Calculated properties

With rev-vdW-DF2, we obtain for chlorine transfer from CH$_{3}$Cl* to the Sc/Si-terminated ScSi(010) surface (c < a < b axis convention) to give CH$_{3}$* and Cl* a length of the breaking C-Cl bond in the transition state of 2.00 angstrom, a transition-state imaginary-mode wavenumber with immobile slab atoms, sign dropped of 257 cm-1, a net QTAIM charge on the adsorbate in the transition state of -0.38 e and a change in forward activation energy on including zero-point energy of -0.06 eV.
Calculations on CH$_{3}$Cl* → CH$_{3}$* + Cl* on the Si-terminated NiSi$_{2}$(111) surface with rev-vdW-DF2 yield a length of the breaking C-Cl bond in the transition state of 2.32 angstrom, a transition-state imaginary-mode wavenumber with immobile slab atoms, sign dropped of 360 cm-1, a net QTAIM charge on the adsorbate in the transition state of -0.35 e and a change in forward activation energy on including zero-point energy of -0.07 eV.